First-principles data

PBEsol+D3 predicts that Mg$_2$CdZnO$_4$ in Pm has a theoretical smallest direct gap of 1.418 eV.